Computed values

r2SCAN predicts that the (21-34) surface of Bi6SeO12 (space group R-3) (ending in 2 O over 3 O) has an energy of occupied surface states above the valence band maximum of 0.27 eV, an E_CBM − E_SS (lowest unoccupied surface state) of 0.16 eV and a half the trace of the surface stress tensor (tensile positive) of -0.4 N/m.
r2SCAN with HSE06 band edges gives Mg on Na's site in Na2Ga2GeO6 (space group C2/m) (in the growth that favours it most) (remark: further charges may be stable) a formation energy (E_F = E_g/2) of 0.62 eV.
r2SCAN predicts that the (001) surface of Ba3NF3 (space group P21/m) (ending in Ba over F) has a half the trace of the surface stress tensor (tensile positive) of -0.2 N/m.
r2SCAN+rVV10 with HSE06 band edges gives Sn on In's site in CuInGeSe4 (space group I-4) a luminescence band width at room temperature for capture of a hole by the defect with charge 0 of 0.32 eV.
r2SCAN predicts that interstitial Cl (Cl_i) diffusion in Ga2O3 (β-phase, q=-1) (remark: this method missed its lab check) has a migration energy along the [0 1 0] direction of 0.21 eV.
In the lab, Si (Fd-3m) shows a surface energy of 1.23 J/m² ({111} implied). r2SCAN gives the (211) Si surface (space group Ia-3, #206) (Si-terminated, with Si, Si and 2 Si beneath) a specific surface energy of 1.2 J/m².
HSE06 gives the (010) Ba2Al6O11 surface (space group Pnnm, #58) (terminated by 2 Al, with O beneath, from the bulk band edges) a CBM depth below vacuum of 1.5 eV.
r2SCAN predicts that the (101) B19 VPt surface (V-terminated, with Pt beneath) has an atom-projected moment m of the V atoms closest to the surface of 1.99 Bohr magnetons.
r2SCAN predicts that the (001) Ti2Pt2GaSb surface (space group I-42d, #122) (terminated by half a layer of Pt, with Ti2GaSb beneath) has a work function φ of 4.2 eV.
HSE06 gives the (110) rock-salt TmN surface (TmN-terminated, with TmN beneath, from the bulk band edges) (remark: 4f levels left out) an ionization energy of 3.6 eV.
HSE06 gives a Si-on-N antisite defect complexed with Si-site Al in beta-Si3N4 an E_b (positive means attraction) for Fermi level in the middle of the gap of -0.04 eV, an E_b (positive means attraction) for Fermi level at the conduction band minimum of -1.01 eV and an E_b (positive means attraction) for neutral defects of 3.04 eV.
HSE06 gives the (100) AgBi3O6 surface (space group P2/m, #10) (terminated by half a layer of O, with Bi beneath, from the bulk band edges) a CBM depth below vacuum of 4.6 eV.
r2SCAN gives dilute Mn-site Ti in AlB2-type MnB2 (space group P6/mmm, #191) an enthalpy of dissolution per solute atom at saturation of 0.74 eV and a solute-induced volume change of 2.1 Å³ per solute atom.
r2SCAN predicts that a dilute Si impurity in L10 NiPt (remark: it replaces Ni) has an enthalpy of dissolution per solute atom at saturation of 0.45 eV and a solute-induced volume change of 2.2 Å³ per solute atom.
r2SCAN predicts that the (110) ZrTi2N surface (space group Cmmm, #65) (terminated by half a layer of Zr, with Ti beneath) has a half the trace of the surface stress tensor (tensile positive) of 1.6 N/m.
r2SCAN gives an O vacancy defect complexed with O-site C in α-quartz SiO2 (space group P3_221, #154) (remark: C_O–v_O(+2) has rearranged away from the named sites; the host may rearrange around C_O–v_O(+2); a lower state of C_O–v_O(+2) may be missing; C_O–v_O(+2) may not be converged) a metastable charge-state transition level (3+/2+) referenced to the VBM of -0.70 eV.
HSE06 gives the (102) CdSiN2 surface (space group I-42d, #122) (N-terminated, with Cd2Si2N2 beneath, from the bulk band edges) an ionization energy of 6.5 eV.
r2SCAN gives the (001) surface plane of zhangpeishanite (BaClF) (Cl-terminated, with Ba beneath) an outward relaxation of surface Cl atoms relative to the slab center of 0.01 Å.
r2SCAN predicts that the (10-12) YAuSi surface (space group P6_3/mmc, #194) (AuSi-terminated, with 2 Y beneath) has a specific surface energy of 1.2 J/m².
r2SCAN predicts that the (11-20) wurtsalt ZnZrN2 surface (ZnZrN2-terminated, with ZnZrN2 beneath, from the bulk band edges) has an ionization energy of 4.3 eV.
r2SCAN gives the (001) surface of Pr2Ni2Sn (space group Immm) (ending in Pr over Ni2Sn) an outward relaxation of surface Pr atoms relative to the slab center of -0.17 Å.
HSE06 predicts that Zr-site Sr complexed with O-site F in monoclinic ZrO2 (space group P2_1/c, #14) (remark: the host may rearrange around F_O–Sr_Zr(+1); the host may rearrange around Sr_Zr(0)) has an E_b (positive means attraction) for (F_O–Sr_Zr)⁺ from F_O⁺ + Sr_Zr⁰ of 0.51 eV.
HSE06 gives a F interstitial complexed with O-site C in monoclinic HfO2 (space group P2_1/c, #14) (remark: C_O–F_i(+1) can rearrange into a lower defect; C_O–F_i can rearrange into a lower defect) a charge-state transition level (+/0) referenced to the VBM of 3.20 eV and a charge-state transition level (+/0) under the CBM of 2.49 eV.
r2SCAN gives the (20-1) Ti2MoC2 surface (space group C2/m, #12) (Mo-terminated, with Ti2C2 beneath) a half the trace of the surface stress tensor (tensile positive) of 1.8 N/m.